[r2SCAN] α-gallia, As atom occupying an O lattice site: Bader charge of the As atom in charge state +5 = 1.73 e, Bader charge of the As atom in charge state +4 = 1.22 e, Bader charge of the As atom in charge state +3 = 0.73 e, Bader charge of the As atom in charge state +1 = -0.05 e, Bader charge of the As atom in charge state -1 = -0.83 e
[r2SCAN+rVV10] amorphous phase of InGaZnO4, reaction In-O + H2O → In-OH + H-O of one molecule with one In-O bond, one 2.12 Å bond, chosen for its low-lying saddle point, between the attacked In (bonded to 6 O) and the leaving O (bonded to 1 Zn and 2 In, at 116° and 138° to the bond) (remark: a learned potential made the glass; other bonds change too; the attacked bond doesn't fully break): change in zero-point energy from the isolated gas molecule and empty glass to the transition state = 0.01 eV, zero-point vibrational energy correction to the reaction energy (isolated molecule and bare glass as reactants) = 0.12 eV
[HSE06] substrate-free 1L 2H-MoSe2 with one Co adatom (remark: not checked against measurements): binding energy of the free neutral atom to the sheet (positive if bound) = 0.92 eV
[ωB97M-V//ωB97X-D3(BJ)] bond cleavage in isolated BH2(NCO)⁻ giving BH2 + NCO⁻ (remark: not checked against measurements): fragmentation energy at 0 K = 2.66 eV
[transition-state theory on r2SCAN+rVV10] amorphous Ta2O5 with 4.7 OH per nm², reaction MoCl5 → MoCl4* + Cl* at a full inhibitor layer of acetic acid (bound by AcOH + OH* → C2H3O2* + H2O; 3.9 per nm²), 1.27 nm² cell, gas at 10 Pa (remark: not checked against measurements; a lower path may exist; from a constrained structure, not a true saddle; one patch of a glass that a learned potential made; the reference layer relaxed to a lower form; the slab has a lower form; the top may be a constrained point on the way into the layer; with estimated vibrations): log10 of the first-order pre-exponential factor for reaction of the adsorbed species in s⁻¹ at 400 °C = 12.5, log10 of the surface reaction rate constant relative to the adsorbed state, k in s⁻¹, T = 400 °C = 2.0
[DD-PBE0] (O2)_i in amorphous In–Ga–Zn–O (In:Ga:Zn = 3:1:1), site beside a cavity, triplet O2 when q = 0, no metal–O bond at either end, n-type limit with E_F at the CBM, vs. O2 gas (remark: a learned potential made the glass; not checked against measurements, and a related check on crystals missed; without dispersion; one site in one model; includes a lasting rearrangement of the glass): ΔE_f (charge 0) = 0.74 eV, ΔE_f (charge -1) = 0.12 eV
[rev-vdW-DF2 on r2SCAN+rVV10 geometries] phosphosilicate glass with one P to eight Si (modelled as Si32P4O74), reaction P=O + HF → P(F)-OH of one molecule with one P=O bond, lowest found in a search over such bonds (remark: barely checked against measurements; the glass is a bond-switching model; probably about 0.2 eV too low, to judge by coupled cluster on molecules): E_TS (vs. free gas + empty glass) = 0.01 eV
[HSE06 on r2SCAN geometries] Ga-Zn-O in the amorphous phase (Ga:Zn at. ratio 1:1), Ga atom (neighbours O at 1.84, 1.85, 1.89 and 1.89 Å; nearest metal Zn at 2.76 Å; 3.62 Å from the defect) at interstitial H (charge 0; as H on metal; nearest metals Zn at 1.8 Å, Zn at 1.9 Å, Zn at 3.0 Å, Ga at 3.2 Å and Zn at 3.3 Å) (remark: a learned potential made the glass; the structure isn't a minimum in HSE06; this method's Ga and In couplings were 30 to 70% too small in two measured radicals; the isotropic part lacks core polarization; this form is never the stable one in HSE06): A_iso(⁶⁹Ga) = -14.6 MHz, ⁶⁹Ga principal hyperfine coupling (smallest in magnitude) = -13.4 MHz, intermediate-magnitude principal value of the ⁶⁹Ga hyperfine tensor = -14.7 MHz, ⁶⁹Ga hyperfine coupling A_zz (largest-magnitude principal value) = -15.6 MHz
[ωB97X-D3(BJ)] vapor-phase oxidative addition (OA) step Co(CO)3 + N2H4 → Co(NH2)2(CO)3: Co Hirshfeld charge (product) = 0.10 e
[ωB97X-D3(BJ)] vapor-phase conversion of MoOF4 and AlI3 into MoOF3I and AlFI2 by exchange of ligands: length of the newly formed Mo–I bond in the first product = 2.60 Å, BO_Mayer(Mo–I) of the new bond in product 1 = 1.21, Hirshfeld charge of Mo in the first product = 0.98 e, length of the new aluminum–fluorine bond in the second reaction product = 1.64 Å, Al–F Mayer bond order in the second product (new bond) = 1.14, Hirshfeld atomic charge of Al in the second reaction product = 0.50 e
[rev-vdW-DF2] Pt in place of one Ta atom 3.3 Å below the Si-terminated TaSi2(10-12) surface (remark: this method missed its lab check on pure metals): reaction energy ΔE for host + Pt(s) → Pt-substituted host + Ta(s) = 1.18 eV, solute segregation energy (zero at the corresponding site 4.2 Å deep, negative where this site is more stable) = -0.45 eV
[PBEsol] CaF2-type cobalt disilicide, vacancy-Au pair (Va_{Co}–Au_{Co}), ground-state configuration along the migration path (remark: not checked against measurements): minimum principal component of the elastic dipole tensor (positive = expansive) = 6.5 eV, intermediate eigenvalue of the elastic dipole tensor (positive for lattice expansion) = 8.8 eV, largest principal value of the elastic dipole tensor (positive for lattice expansion) = 9.0 eV
[rev-vdW-DF2] Pd single atom on defective free-standing 1H-TaS2 monolayer with one missing Ta atom (remark: the same calculation in r2SCAN+rVV10 missed its lab check): maximum binding energy over all sites, relative to the free atom (positive = bound) = 6.64 eV, transition-state energy for penetration relative to the free atom = -4.26 eV, energy at the most stable site relative to bulk Pd = -2.61 eV, energy at the through-sheet saddle point with respect to bulk palladium = -0.24 eV, energy of the most strongly bound site measured from the adatom state on the pristine sheet = -3.51 eV, transition-state energy for passing through the sheet, relative to an adatom on the pristine sheet = -1.13 eV
[r2SCAN] Mn at the Σ3 (112)[1-10] symmetric tilt grain boundary in fcc Cu, substituting for Cu 2.5 Å from the boundary plane, one solute atom per 0.63 nm² (remark: this method missed its lab check): energy change on moving the solute from a substitutional site in bulk Cu to the segregation site = 0.02 eV
[r2SCAN] amorphous Al2O3 MIM capacitor with Ru(0001) electrodes, O atom (bonded to 2 Al at 1.76 to 1.79 Å and 1 Ru at 2.12 Å; 2.2 Å into the amorphous Al2O3 from the electrode's outer plane) in a stack (remark: one small model of the interface; the stack has a lower, rebuilt form): Bader partial charge q of oxygen (ground state) = -1.55 e, number of electrons gained by the core-ionized atom in bands within ~1 eV of E_F = -0.02
[PBE0-D3(BJ)//ωB97X-D3(BJ)] gas-phase DEA reaction SnF2Br + e⁻ → SnFBr⁻ + F (remark: not checked against measurements): thermochemical reaction threshold ΔE(0 K) = 1.34 eV